- hexagonal ZrB2 (space group P6/mmm), Ga atom occupying a Zr lattice site (Ga_Zr): r2SCAN meta-GGA Bader charge of Ga 0.94 e, magnetic moment of Ga 0 μB, relaxation volume -2.9 Å³, shortest Ga-B distance 2.55 Å, shortest Ga-Zr distance 3.12 Å